Calculated properties

crystal & case & method & aluminum-27 nuclear quadrupole coupling eQV_zz/h [MHz] & Voronoi spin population of the atom [electrons] \\
\hline
alpha-aluminum(III) oxide & Rh interstitial defect, charge +2, spin 1/2, about Ci symmetry, nucleus: Al with 6 O at 1.81 to 2.08 Å, 2.86 Å from the atom with the most spin, mean of 2 alike & r2SCAN on HSE06 geometries & -2.37 & -0.002 \\